First-principles data

At the hybrid DFT (HSE06) level, the (100) surface of Cu8Se in I4/mmm (7.8 Å film) (remark: doubtful: the cells may differ in a second way, such as a distortion that only some of them made, so their differences needn't come from the stated change) shows a vacuum work function of 4.93 eV.

At the DFT (PBEsol) level, As_Si in GeSiC in I-4m2, no. 119 (1 out of 10) shows a density of states within about 0.4 eV of the Fermi energy of 0.143 states/eV per atom.

According to PET-MAD-S 1.6 (machine-learned potential), neutral V_N in Ca3GaN in Pm-3m, no. 221 (supercell size: 35 atoms, reference: pure elements) has an E_f of 1.14 eV.

According to rev-vdW-DF2, the (101) surface of WRh2 in I41/amd (7.6 Å film) has a vacuum work function of 4.73 eV.

At the MACE-MPA-0 (machine-learned potential) level, NiPd3Ge4 in Cc, no. 9 shows an incompressibility of 116 GPa.

According to hybrid DFT (HSE06), Al_Pt in delafossite PtCoO2 (1 out of 7) has a ΔE_sub of -2.80 eV.

At the DFT (PBEsol) level, Ce substituting for Ti in tetragonal PbTiO3 in P4mm (25% Ce) (remark: doubtful: it relaxed to a cell whose proportions differ from the given one's by over 8%) shows a theoretical largest Eg near the Fermi energy of 1.461 eV and a theoretical HOMO-LUMO gap of 1.461 eV.

At the PET-OMAD-S (machine-learned potential) level, neutral V_Ag in YAgS2 in Pnma, no. 62 (supercell size: 32 atoms, reference: pure elements) shows an E_f of 0.31 eV.

At the DFT (PBEsol) level, Ti_Al in CuZn2AlS4 in I-42m, no. 121 (1 out of 5) shows a theoretical HOMO-LUMO gap of 0.207 eV.

At the hybrid DFT (HSE06) level, Mo_V in Mg3VO4 in Pm-3m, no. 221 (1 out of 4) (remark: doubtful) shows a theoretical largest Eg near the Fermi energy of 0.910 eV.

According to optB88-vdW, the (001) surface of Ir2NiO6 in P42/mnm (13.9 Å film) has a magnetic moment of 0.25 μ_B/atom.

According to HSE12s, the (110) surface of Ti2Mo2Ru in I4/mmm, no. 139 (8.7 Å thick film) has a density of states within about 0.2 eV of the Fermi energy of 0.531 states/eV per atom.